Calculated properties

When a Si atom (in ClSi; bonded to Cl, and to 3 Ru of the surface) of reacted SiH3Cl (split into ClSi (on Ru) and 3 × H (on Ru)) on pristine Ru(0001) (adsorbate coverage of 0.99 per nm²) is calculated with RPBE ΔSCF on r2SCAN+rVV10 geometries (remark: not checked against measurements; other products may be lower), the ΔE_B(Si 2p3/2) relative to Si bound to 3 H and Cl in gaseous SiH₃Cl, after adding the work function Φ of the adsorbate-free surface is -3.32 eV.
When the reaction O-H* + PCl3 → O-PCl2* + HCl on amorphous HfO₂ with 6.7 OH per 100 Å² of surface (1.19 nm² surface unit cell, gas-phase pressure of 10 Pa) is calculated with transition-state theory on optB88-vdW//r2SCAN+rVV10 (remark: r2SCAN+rVV10 missed its lab check on sticking probabilities; one patch of a glass that a learned potential made; other bonds change too; the adsorbed product is no minimum; with estimated vibrations), the log10 of net reaction events per site per second at 150 °C, disregarding competing reactions is 1.9, the log10 of net reaction events per site per second at 250 °C, disregarding competing reactions is 1.3, the log10 of net reaction events per site per second at 350 °C, disregarding competing reactions is 0.9 and the log10 of net reaction events per site per second at 450 °C, disregarding competing reactions is 0.6.
We ran ωB97M-V//r2SCAN+rVV10 with a CCSD(T) cluster correction on the reaction O-Sn(NMe2)3* → O-Sn(NMe2)(NMeCH2)* + HNMe2 (hydrogen transfer between ligands; following O-H* + Sn(NMe2)4 → O-Sn(NMe2)3* + HNMe2; the grafted Sn is bonded to one O of the surface) on α-cristobalite SiO₂(101) terminated by 4.9 non-geminal single silanol groups per nm² (slab model with a 1.63 nm² lateral cell) (remark: not checked against measurements; a lower path may exist; other bonds change too) and found that its barrier for the back reaction of the adsorbed products is 2.32 eV.
When a Si dangling bond (backed by two Si and one Ge, a model of the Pb1 centre) near the interface of SiO₂/Si₀.₅Ge₀.₅(001) strained to Si (1.0 Å into the Si0.5Ge0.5 from interface 1, total charge 0, reaction: Si• + H2 → Si-H + H) is calculated with HSE06 + transition-state theory with a kT/h prefactor (remark: one path at one site in one model; this method missed its lab check), the lg(k_f/s⁻¹), ZPE-corrected, at 125 °C is -0.9, the lg(k_f/s⁻¹), ZPE-corrected, at 400 °C is 5.0, the log10 of the reverse-reaction rate per second with zero-point vibrational energy correction, 125 °C is 10.9 and the log10 of the reverse-reaction rate per second with zero-point vibrational energy correction, 400 °C is 12.0.
We ran r2SCAN on a Zn atom (neighbours O at 1.91, 1.97, 2.00 and 2.13 Å; nearest metal Ga at 2.74 Å; 2.55 Å from the defect) at interstitial H (charge +1; as a hydroxyl; nearest metals Zn at 2.4 Å, Zn at 2.5 Å, Zn at 2.5 Å, Zn at 2.6 Å and Zn at 2.6 Å) in amorphous ternary oxide containing gallium and zinc in a mole ratio of 1 to 5 (remark: not checked against measurements; a learned potential made the glass; without the cell's charged background, about 0.2 eV higher per unit of positive charge; with the core hole its sign may differ) and found that its initial-state chemical shift of the Zn 1s binding energy from its mean in the defect-free film is 0.15 eV and its initial-state Zn 1s core-level binding energy shift relative to the same atom in the defect-free structure is 0.54 eV.
When the B + Tc system (two neutral atoms in free space) (lowest-energy state found, with respect to the isolated atoms) is calculated with scalar-relativistic PBE0 (remark: not checked against measurements), the two-body interaction energy at 0.9 Å separation is 53.53 eV, the two-body interaction energy at 1 Å separation is 30.41 eV, the two-body interaction energy at 1.1 Å separation is 15.84 eV, the two-body interaction energy at 1.2 Å separation is 7.069 eV, the two-body interaction energy at 1.3 Å separation is 1.853 eV and the two-body interaction energy at 1.4 Å separation is -1.205 eV.
We ran PBEsol ΔSCF on HSE06 geometries on an O atom (bonded to 2 Si at 1.62 to 1.63 Å with an angle of 127°; 6.1 Å into the amorphous SiO2 from the interface at the N face (000-1) of Al0.25Ga0.75N) in a stack of SiO₂/Al₀.₂₅Ga₀.₇₅N (polar faces) (remark: atoms' shifts narrowly missed their lab check; one small model of the interface) and found that its O 1s CLS vs. mean BE inside a-SiO₂ is -0.10 eV, its initial-state component of the oxygen 1s chemical shift from the mean peak position inside the amorphous SiO₂ is -0.06 eV and its final-state (relaxation) component of the O 1s chemical shift referenced to the mean peak position inside the amorphous SiO₂ is -0.04 eV.
We ran LAK on r2SCAN geometries on a Ga atom (bonded to 4 O; 3.59 Å from the defect) at an O vacancy holding two H (charge 0; as two H on metals; the missing O was bonded to 2 In, 1 Ga and 1 Zn; nearest metals In at 2.0 Å, Ga at 2.3 Å, In at 2.5 Å, Zn at 2.5 Å and Zn at 3.4 Å) in a-InGaZnO₄ (low density, 4.75 g/cc) (remark: such values missed their lab check; a learned potential made the glass) and found that its nuclear quadrupole coupling constant C_Q of ⁷¹Ga is 22.8 MHz.